DFT results

According to PBEsol, the V_Cu× defect in Pt7Cu2 (P-31m) (27-atom cell, Pt-rich growth conditions) has a formation energy of 1.04 eV.
According to HSE06, Co3Zn(11-20) (P-6m2) (thickness t = 7.5 Å) (remark: doubtful: the cells may be in different spin or electronic states, so their differences needn't come from the stated change) has a work function of 4.30 eV.
According to PBEsol, HgSn3SbAs(100) (P21/m) (thickness t = 8.7 Å) has a work function of 4.22 eV.
At the SevenNet-0 (machine-learned potential) level, Ni3GeSi(11-20) (P-6m2) (thickness t = 9.5 Å) shows a surface energy of 1.23 J/m2.
According to HSE06, Rb2CaZn2SeS3 (Cm) has a volume of 26.2 Å³/atom.
At the r2SCAN level, Zr3MoV2Si3 (Amm2) shows a formation energy of -0.73 eV/atom.
According to MACE-MPA-0 (machine-learned potential), the Cl_N defect in γ′-Co4N (1 in every 8 substituted) (remark: doubtful: a label or description may not fit the structure that was computed) has a substitution energy of 2.99 eV.
At the r2SCAN+rVV10 level, Rb3OI (P63/mmc) shows a calculated widest gap near the Fermi level of 1.264 eV and a calculated gap between filled and empty levels of 1.264 eV.
At the optB88-vdW level, the In_Sb× defect in double perovskite Sr2InSbO6 (40-site supercell, all Δμ = 0 relative to the elemental phases) (remark: doubtful: it includes the strain energy of another functional's geometry) shows a formation energy of 4.21 eV.
According to PBEsol, the Ge_Al defect in Pu3Al (P4mm) (1 in every 8 substituted) has a density of states within about 0.4 eV of the Fermi level of 2.465 states/eV per atom, a spin polarisation near the Fermi level of 0.35 %, a net spin moment of the cell of 0.188 μB and a largest spin moment on one atom of 3.653 μB.
At the LDA level, the Sn_Fe defect in B2 FeSi (doped with 25% tin) shows a density of states within about 0.4 eV of the Fermi level of 0.660 states/eV per atom.
At the r2SCAN level, InAl4P3Sb2(11-20) (R3m) (thickness t = 8.2 Å) shows a calculated smallest direct gap of 1.517 eV.
At the PET-OMat-S (machine-learned potential) level, the Br_Pd× defect in Tl2PdBr4 (P4/mmm) (28-site supercell, all Δμ = 0 relative to the elemental phases) shows a formation energy of 1.47 eV.
At the PBEsol level, the Ge_As defect in thortveitite-type Ca2As2O7 (C2/m) (1 in every 6 substituted) shows a net spin moment of the cell of 1 μB and a largest spin moment on one atom of 0.388 μB.
At the PET-OMat-S (machine-learned potential) level, the Sc_Y defect in YInGeS4 (P21) (1 in every 4 substituted) shows a substitution energy of 0.88 eV.
At the PBEsol level, Co5PdNi6 (Cmmm) shows a bulk modulus of 230 GPa.